crystal & system & method & remark & result \\
\hline
initially bare GaAs(110), after adsorbing 4.4 HCl per nm² & removal of one surface atom as GaCl3(g), 1.35 nm² cell & RPBE//r2SCAN+rVV10 & not checked against measurements; an upper bound & energy of removal at the most favourable site found, using surface ligands where any are needed 1.94 eV \\
Zr-doped InP (F-43m, 6.1×10²⁰ cm⁻³, 3.12% of In sites substituted) & supercell with periodic neutral dopants, lattice constants from r2SCAN+rVV10 for the undoped host, -42m site, no spin-orbit & r²SCAN & the same calculation in HSE06 missed its lab check; another form is close in energy, and other methods may prefer it; dopant states pin the Fermi level, so the carrier count is an estimate & theoretical doped-minus-undoped band gap difference using the host-like band edges 0.150 eV \\
(101) α-cristobalite SiO$_2$ bearing 4.9 NH$_2$ groups per nm² & etch step (*O)3SiF + HF(g) → (*O)2SiF2 + *OH (HF breaking the Si-O back bond), 1.63 nm² surface cell & RPBE//r2SCAN+rVV10 & not checked against measurements; the surface is metastable, as it has a lower form & ΔE$_{ads}$ prior to reaction (< 0 when bound) -0.43 eV; energy of the product state with respect to the non-interacting reactants 0.51 eV; ΔE$_{rxn}$ (separated reactants → product, best site found) -0.11 eV \\
bare silicon (001) surface with a 2×1 reconstruction & band of the antisymmetric Si-C stretch of C bonded to four Si (mixed with the rock of SiH3 bonded to C; one mode per cell) at the reacting site after the step SiH4(g) → SiH3* + H* (at the two atoms of one dimer (bare Si and bare C)), cell area 2.4 nm² & r2SCAN+rVV10 & the structure has an imaginary mode, so may not be a minimum; the product may have lower forms & harmonic vibrational wavenumber ν̃ 715 cm-1; harmonic frequency of the deuterated isotopologue (D replacing H) 659 cm-1 \\
bare tetragonal SrTiO3(001), SrO-ended & ordered monolayer of the carboxylic acid C11H5F17O2 (R-COOH → RCOO* + H*, R = 1H,1H,2H,2H-perfluorodecyl, H* on a surface anion), grafting density 1.65 molecules/nm², 1 per simulation cell & rev-vdW-DF2 & this kind of calculation missed its lab check & SAM thickness (uncoated surface's top atom to molecules' top atom, H atoms excluded) 8.6 angstrom \\
clean Mo(110) & C atom (bonded to 3 H and N; one of 3 alike) of intact adsorbed AlH3(NMe3), coverage 0.89 × 10¹⁴ cm⁻² & r2SCAN on r2SCAN+rVV10 geometries & at best metastable, as a reacted form is lower & ground-state Bader charge of C 0.29 e \\
reaction Rh(EtCp)(CO)2* + O* → Rh(cyclo[C(CHCH3)CHCHCHCH])(CO)2* + OH* on Rh(111) precovered with 7.6 O per nm² & surface cell area 1.57 nm² & harmonic transition-state theory on optB88-vdW//rev-vdW-DF2 & the same calculation in rev-vdW-DF2 missed its lab check on clean surfaces' barriers; the layer rearranges into a higher form than its reference, and a lower one may exist; the layer has a lower arrangement that the search missed; the search may have missed a lower arrangement of the layer; may be too fast, as any rise to the separated fragments isn't counted & log10 of the forward rate coefficient in s⁻¹ per surface site at 200 °C, for unit coverages of the reactants 6.7; log10 of the forward rate coefficient in s⁻¹ per surface site at 300 °C, for unit coverages of the reactants 7.7; log10 of the forward rate coefficient in s⁻¹ per surface site at 400 °C, for unit coverages of the reactants 8.5 \\
substitutional Ta on a top-layer N site of the TiN(100) surface & tantalum relaxes away from the ideal site & BEEF-vdW on rescaled rev-vdW-DF2 geometries & the same calculation in rev-vdW-DF2 missed its lab check on pure metals & ΔE$_{sub}$ for Ta replacing N, bulk Ta and gas-phase NH$_3$ − 3/2 H$_2$ references 5.53 eV; E$_{seg}$ (vs. equivalent site 4.3 Å deep, negative when this site is preferred) -5.45 eV \\
Zn transport along the Σ5 (001) twist grain boundary in fcc Cu & - & r²SCAN & this method missed its lab check & solute segregation energy from the preferred site in bulk copper (negative for binding) -0.12 eV \\
amorphous InGaZnO4 with 6.9 OH per nm² & band of the Ga-O stretch of O bonded to Ga and Zn (mixed with the motion of the slab's own bonds; Zn-O stretch of O bonded to Ga and Zn; one mode per cell) at the reacting site after the step O-H* + O-ZnEt* → (O)2Zn* + C2H6 (earlier: ZnEt2 binds at O-H and loses Et as C2H6), 1.2 nm² cell & rev-vdW-DF2 & one small patch, and a learned potential made the glass; the product may have lower forms & average interatomic distance in the bonds that stretch 1.837 angstrom \\
a-In-Zn-O (cation ratio In:Zn = 2:1) & H atom (of a hydroxyl; nearest O at 0.976 and 1.81 Å; its O has Zn at 1.91 Å (which has 4 O), In at 2.30 Å (6 O)) at interstitial H (charge +1; as a hydroxyl; nearest metals Zn at 2.4 Å, In at 2.6 Å, In at 2.8 Å, In at 2.9 Å and In at 3.0 Å) & LAK on r2SCAN geometries & such values missed their lab check, which had only other elements; a learned potential made the glass; the structure isn't a minimum in HSE06 & ²H C_Q 0.254 MHz; quadrupolar asymmetry 0.09 \\
Si$_3$H$_8$* dissociation to SiH$_3$SiHSiH$_3$* + H* on the (112) face of Si-terminated tetragonal MoSi$_2$ carrying 1.8 C$_6$H$_6$ per nm² & surface cell area 1.65 nm² & RPBE//rev-vdW-DF2 & the clean surface's cell may differ in width; it binds differently on the clean surface & transition-state energy relative to that on the clean surface, both referenced to the gas phase 0.61 eV \\
β-SiC & Cr atom occupying a C lattice site (CrC), q = +2, 2S = 2, relaxed to a structure like Cr_i + adjacent vacancy & HSE & from a small supercell, whose images affect the defect strongly & d(Cr–C) for the nearest C atom among the neighbours of Cr and of its original site 2.01 angstrom; d(Cr–C) for the 2nd–3rd closest C neighboring Cr or its starting site 2.05 angstrom; chromium–silicon separation (3 closest Si atoms neighbouring Cr or its initial position) 2.23 angstrom; d(Cr–Si) for the 4th–5th nearest Si atoms among those neighbouring Cr or its original site 2.48 angstrom; 6th shortest Cr···Si contact distance among Si atoms adjacent to Cr or to its initial position 3.42 angstrom \\
amorphous 10:1:1 indium-gallium-zinc oxide & In atom (bonded to 5 O; 3.85 Å from the defect) at interstitial H (charge -1; as a hydroxyl; nearest metals In at 2.4 Å, In at 2.7 Å, In at 2.8 Å, Ga at 2.9 Å and In at 3.4 Å) & LAK on r2SCAN geometries & such values missed their lab check, which had only other elements; a learned potential made the glass; the structure isn't a minimum in HSE06; it may ionize in a larger cell; metals trap two of the electrons, and in HSE06 such forms are almost never as stable as charge +1; includes a lasting rearrangement of the glass & ¹¹⁵In quadrupolar coupling constant C_Q -188 MHz \\
zircon-type ZrSiO$_4$ & Cd atom occupying a Si lattice site (CdSi) & r²SCAN & - & number of singly occupied orbitals in the +2 charge state 0.0; number of singly occupied orbitals in the +1 charge state 1; number of singly occupied orbitals in the -1 charge state 1; number of singly occupied orbitals in the -2 charge state 0.0; Cd site-projected magnetic moment inside the PAW augmentation sphere, defect charge +1 0.00 Bohr magnetons; Cd site-projected magnetic moment inside the PAW augmentation sphere, defect charge -1 0.14 Bohr magnetons \\
an extra Ir atom in amorphous ZnSnO3 & charge +3, mean over cells & r²SCAN & a learned potential made the glass; a saddle is unconfirmed & QTAIM charge of Ir at the transition state of migration 1.29 e; transition-state total magnetic moment for migration 0.0 Bohr magnetons; Ir nearest-neighbor distance at the top of the migration barrier 1.83 angstrom; elastic strain energy of the glass network at the migration transition state 6.65 eV \\